DFT results

crystal; method; calculated band-gap energy [eV]
α-Ag₃O₄V; r2SCAN+U; 1.18